Computed values

* NiAs-type ScTe, Sc-site W (W_Sc), 5.56% W: rev-vdW-DF2 N(E) within ~0.4 eV of EF 0.827 states/eV per atom
* trigonal Ba3Au2Zn2P4 (#164), neutral Ba monovacancy (V_Ba) (next to 6 Au and 6 P), 33-atom cell: r2SCAN+SOC N(E) within ~0.4 eV of EF 0.129 states/eV per atom
* tetragonal CrRu2Zn (#123): PBEsol N(E) within ~0.4 eV of EF 0.882 states/eV per atom, Hill shear modulus 85.87 GPa, VRH Young's modulus 230.8 GPa, c11 313.0 GPa, c12 219.6 GPa, c13 217.6 GPa
* orthorhombic TiNbW2N4 (#38), N-site C (C_N) (next to 2 Nb, 1 Ti and 3 W), 1 in 12: PBEsol N(E) within ~0.4 eV of EF 0.190 states/eV per atom
* Mn2CoGe (P4/mmm), neutral Co vacancy, 32-atom cell: PBEsol N(E) within ~0.4 eV of EF 0.985 states/eV per atom, spin polarization near the Fermi level -0.01 %, net magnetic moment of the simulation cell (spin only) 41.78 μB, maximum site-projected spin moment 2.310 μB
* trigonal Ba3ScZr2O9 (#164), Ba-site K (K_Ba) (site 2 of 2), 1 in 6: HSE06 N(E) within ~0.4 eV of EF 0.484 states/eV per atom
* cubic TiV3 (#225), neutral vanadium monovacancy (v_V) (next to 4 Ti and 4 V), 32-atom cell: SCAN N(E) within ~0.4 eV of EF 1.504 states/eV per atom
* Ni4AuZn3 (Pmma), neutral Ni-on-Zn antisite (site 3 of 3), 32-atom cell: HSE06 N(E) within ~0.4 eV of EF 0.366 states/eV per atom
* Al (I4/mmm), Bi substituting for Al, 1 in 36: r2SCAN N(E) within ~0.4 eV of EF 0.368 states/eV per atom
* G-phase MnAl12: HISS N(E) within ~0.4 eV of EF 0.216 states/eV per atom
* orthorhombic Sr4RuFeO8 (#65), neutral Sr self-interstitial (Sr_i), 28-atom cell: AM05+U (remark: doubtful) N(E) within ~0.4 eV of EF 0.288 states/eV per atom, spin polarization near the Fermi level 0.98 %, net magnetic moment of the simulation cell (spin only) 10.09 μB, maximum site-projected spin moment 4.174 μB
* tetragonal ordered Ba0.0625Sr0.9375 (#123), neutral Sr monovacancy (V_Sr) (site 3 of 7), 32-atom cell: HSE06 N(E) within ~0.4 eV of EF 1.085 states/eV per atom
* Nb2TiVS2O6 (Amm2): PBEsol N(E) within ~0.4 eV of EF 0.412 states/eV per atom, spin polarization near the Fermi level 67.76 %, maximum phonon frequency at Γ (simulation cell) 670.4 cm⁻¹, maximum site-projected spin moment 1.244 μB
* hexagonal Ta2V3Sn (#194), neutral Ta-on-Sn antisite defect (Ta_Sn), 36-atom cell: r2SCAN+SOC N(E) within ~0.4 eV of EF 0.957 states/eV per atom
* skutterudite NdRu4Sb12: PBEsol+SOC N(E) within ~0.4 eV of EF 0.778 states/eV per atom, maximum site-projected spin moment 3.115 μB, maximum on-site orbital magnetic moment (absolute value) 1.980 μB
* orthorhombic Sc5HfZn6 (#65): r2SCAN+SOC N(E) within ~0.4 eV of EF 0.738 states/eV per atom